DFT results

Compound & Symmetry & Theory & Remark & Result \\
\hline
B$_{2}$NP & Pmm2, no. 25 & PBE+D3(BJ) & doubtful: the k-points may have missed a band edge, or a crossing of bands & m$_{e}$* 0.58 m₀ \\
CdZn3O4 & P4/mmm & GGA-PBEsol & without LO-TO splitting & highest optical phonon frequency at Γ 508 cm⁻¹ \\